| compound | space group | case | method | result |
|---|---|---|---|---|
| monoclinic Pb5Se4Te | C2/m | - | GFN1-xTB (tight binding) | lowest zone-center optical phonon frequency (negative if imaginary) -49.61 1/cm |
| TaBS | R-3m | on the lattice of TaBSe | LDA (VWN) | DOS near E_F (about ±0.2 eV) 0.161 states/eV per atom |